DFT results

monoclinic Zn2Pd3O8 (C2/m, no. 12)
functional: r²SCAN
vibrational frequency with the highest IR intensity: 500 cm-1
band strength A of the most intense IR absorption: 1300 km/mol
total infrared absorption intensity: 7238 km/mol
frequency of the highest polar LO mode: 688 cm-1

CuSbTeO6 (P-31c)
functional: PBEsol+U
vibrational frequency with the highest IR intensity: 514 cm-1
band strength A of the most intense IR absorption: 2469 km/mol
total infrared absorption intensity: 4959 km/mol
frequency of the highest polar LO mode: 657 cm-1

botallackite (Cu2(OH)3Cl)
functional: r2SCAN+rVV10 and HSE06
vibrational frequency with the highest IR intensity: 3501 cm-1
band strength A of the most intense IR absorption: 2049 km/mol
total infrared absorption intensity: 5139 km/mol
frequency of the highest polar LO mode: 3643 cm-1

Bi4Te5S (Cm)
functional: r2SCAN+rVV10 and r2SCAN
vibrational frequency with the highest IR intensity: 64 cm-1
band strength A of the most intense IR absorption: 1149 km/mol
total infrared absorption intensity: 6226 km/mol
frequency of the highest polar LO mode: 218 cm-1

Mo3Te2Se4 (P-6m2)
functional: r2SCAN+rVV10 and r2SCAN
vibrational frequency with the highest IR intensity: 242 cm-1
band strength A of the most intense IR absorption: 295 km/mol
total infrared absorption intensity: 475 km/mol
frequency of the highest polar LO mode: 347 cm-1

trigonal KCoAu3(CN)6 (P312, no. 149)
functional: r2SCAN and HSE06
vibrational frequency with the highest IR intensity: 2193 cm-1
band strength A of the most intense IR absorption: 892 km/mol
total infrared absorption intensity: 2106 km/mol
frequency of the highest polar LO mode: 2213 cm-1

orthorhombic K2PdO2 (Immm, no. 71)
functional: r²SCAN
vibrational frequency with the highest IR intensity: 462 cm-1
band strength A of the most intense IR absorption: 1255 km/mol
total infrared absorption intensity: 1964 km/mol
frequency of the highest polar LO mode: 604 cm-1

orthorhombic LaMgB3O7 (Cmme, no. 67)
functional: r²SCAN
vibrational frequency with the highest IR intensity: 1192 cm-1
band strength A of the most intense IR absorption: 2814 km/mol
total infrared absorption intensity: 11194 km/mol
frequency of the highest polar LO mode: 1357 cm-1

HfZr3O8 (I-42m)
functional: r²SCAN
vibrational frequency with the highest IR intensity: 446 cm-1
band strength A of the most intense IR absorption: 7372 km/mol
total infrared absorption intensity: 14592 km/mol
frequency of the highest polar LO mode: 740 cm-1

tetragonal Cs3ZnH5 (I4/mcm, no. 140)
functional: r²SCAN
vibrational frequency with the highest IR intensity: 553 cm-1
band strength A of the most intense IR absorption: 2866 km/mol
total infrared absorption intensity: 11866 km/mol
frequency of the highest polar LO mode: 1464 cm-1

tetragonal C12H16AgBF4N4O2 (P-4, no. 81)
functional: r2SCAN+rVV10 and r2SCAN
vibrational frequency with the highest IR intensity: 1055 cm-1
band strength A of the most intense IR absorption: 1627 km/mol
total infrared absorption intensity: 4645 km/mol
frequency of the highest polar LO mode: 3100 cm-1

orthorhombic CoPdPt2O6 (Cmmm, no. 65)
functional: r2SCAN+U and HSE06
vibrational frequency with the highest IR intensity: 617 cm-1
band strength A of the most intense IR absorption: 1471 km/mol
total infrared absorption intensity: 3789 km/mol
frequency of the highest polar LO mode: 735 cm-1

half-Heusler ScPtSb (F-43m, no. 216)
functional: r²SCAN
vibrational frequency with the highest IR intensity: 228 cm-1
band strength A of the most intense IR absorption: 221 km/mol
total infrared absorption intensity: 362 km/mol
frequency of the highest polar LO mode: 236 cm-1

Sr3Bi2Se6 (R-3m)
functional: r2SCAN+rVV10 and r2SCAN
vibrational frequency with the highest IR intensity: 114 cm-1
band strength A of the most intense IR absorption: 951 km/mol
total infrared absorption intensity: 3247 km/mol
frequency of the highest polar LO mode: 214 cm-1

trigonal Bi2Se3 (P-3m1, no. 164)
functional: r2SCAN+rVV10 and r2SCAN
vibrational frequency with the highest IR intensity: 80 cm-1
band strength A of the most intense IR absorption: 1931 km/mol
total infrared absorption intensity: 2187 km/mol
frequency of the highest polar LO mode: 182 cm-1

Cs2S3 (Cmc21)
functional: r2SCAN+rVV10 and r2SCAN
vibrational frequency with the highest IR intensity: 448 cm-1
band strength A of the most intense IR absorption: 216 km/mol
total infrared absorption intensity: 519 km/mol
frequency of the highest polar LO mode: 466 cm-1

monoclinic La4N2Se2S (C2/m, no. 12)
functional: r²SCAN
vibrational frequency with the highest IR intensity: 498 cm-1
band strength A of the most intense IR absorption: 3036 km/mol
total infrared absorption intensity: 9365 km/mol
frequency of the highest polar LO mode: 599 cm-1

monoclinic AgAsO4 (C2/c, no. 15)
functional: r²SCAN
vibrational frequency with the highest IR intensity: 752 cm-1
band strength A of the most intense IR absorption: 1148 km/mol
total infrared absorption intensity: 4052 km/mol
frequency of the highest polar LO mode: 867 cm-1

monoclinic NH4BAsO4F (Cc, no. 9)
functional: r2SCAN+rVV10 and r2SCAN
vibrational frequency with the highest IR intensity: 900 cm-1
band strength A of the most intense IR absorption: 1258 km/mol
total infrared absorption intensity: 8977 km/mol
frequency of the highest polar LO mode: 3496 cm-1

triclinic Nd2As4O9 (P-1, no. 2)
functional: r²SCAN
vibrational frequency with the highest IR intensity: 615 cm-1
band strength A of the most intense IR absorption: 1420 km/mol
total infrared absorption intensity: 10545 km/mol
frequency of the highest polar LO mode: 846 cm-1

rhombohedral Co3B7O13Cl (R3c, no. 161)
functional: r2SCAN+U and HSE06
vibrational frequency with the highest IR intensity: 996 cm-1
band strength A of the most intense IR absorption: 2922 km/mol
total infrared absorption intensity: 21336 km/mol
frequency of the highest polar LO mode: 1413 cm-1

trigonal SrAg2Te2 (P-3m1, no. 164)
functional: r2SCAN+rVV10 and r2SCAN
vibrational frequency with the highest IR intensity: 122 cm-1
band strength A of the most intense IR absorption: 345 km/mol
total infrared absorption intensity: 574 km/mol
frequency of the highest polar LO mode: 162 cm-1

orthorhombic CoCrO4 (Cmcm, no. 63)
functional: r2SCAN+U and HSE06
vibrational frequency with the highest IR intensity: 789 cm-1
band strength A of the most intense IR absorption: 1586 km/mol
total infrared absorption intensity: 4074 km/mol
frequency of the highest polar LO mode: 1017 cm-1

BaSmCuS3 (Cmcm)
functional: r²SCAN
vibrational frequency with the highest IR intensity: 181 cm-1
band strength A of the most intense IR absorption: 768 km/mol
total infrared absorption intensity: 2143 km/mol
frequency of the highest polar LO mode: 317 cm-1